Computed values

Calculations on an isolated system of one neutral tin atom and one neutral lead atom (zero of energy at infinitely separated atoms, lowest electronic state obtained) with scalar-relativistic CCSD(T) (remark: not checked against measurements; lacks spin-orbit coupling, which matters here) yield a pair interaction energy at an interatomic distance of 1.2 Å of 146.2 eV, a pair interaction energy at an interatomic distance of 1.3 Å of 93.93 eV, a pair interaction energy at an interatomic distance of 1.4 Å of 60.62 eV, a pair interaction energy at an interatomic distance of 1.5 Å of 39.16 eV, a pair interaction energy at an interatomic distance of 1.6 Å of 25.16 eV and a pair interaction energy at an interatomic distance of 1.8 Å of 9.807 eV.

Calculations on a Ga dangling bond (backed by two As and one O) near the interface of Al2O3 on cation-terminated In0.5Ga0.5As(001) (0.5 Å into the In0.5Ga0.5As from interface 2, the lower cation-terminated (001) face of In0.5Ga0.5As against Al2O3, total charge 0, reaction: Ga• + H2O → Ga-OH + H) with RPBE (remark: one path at one site in one model; the released atom ends up bonded, not free; not checked against measurements) yield a saddle-point energy relative to the neutral dangling bond and H2O at infinite separation of 1.30 eV.

Calculations on the reaction Ru(CH2CHCHCH2)(PhEt)* → Ru(cyclo[C(CHCH3)CHCHCHCHCH])(CH2CHCHCH2)* + H* on Ru(10-11) (PhEt: ethylbenzene) with rev-vdW-DF2 (remark: this method puts whole depositions too far uphill; a bond is so stretched that an adsorbate may be little more than its pieces) yield a ΔE of reaction with adsorbates at infinite separation of -0.62 eV.

Calculations on the reaction [C2H5O]* + MoO2Cl2 → Cl* + [C2H5O]MoO2Cl at a full inhibitor layer of ethanol (bound by EtOH → C2H5O* + ½ H2; 5.4 per nm²) on bare Co(0001) (1.47 nm² cell, gas at 10 Pa) with transition-state theory on rev-vdW-DF2//r2SCAN+rVV10 (remark: not checked against measurements; from a constrained structure, not a true saddle; the adsorbed precursor is ionized, so this holds only at about one per cell; the top may be a constrained point on the way into the layer; with estimated vibrations) yield an Arrhenius activation energy of the reaction from the adsorbed state at 400 °C of 0.69 eV and a log10 of the forward rate constant from the adsorbed state (s⁻¹) at 400 °C of 7.6.